Compound & Space group & Theory & Result & experimental value \\
\hline
rhabdophane-type SmPO$_4$ & P6$_4$22, hexagonal & DFT-r2SCAN & static dielectric constant κ 8.0 & SmPO4 (P21/c): static permittivity 11.1 (ceramic, microwave frequency) \\
rhombohedral CsTe$_2$O$_6$ & R-3m, rhombohedral & DFT-r2SCAN & Cs RMS displacement per axis at 298 K 0.143 angstrom; Te RMS displacement per axis at 298 K 0.060 angstrom; O RMS displacement per axis at 298 K 0.097 angstrom & - \\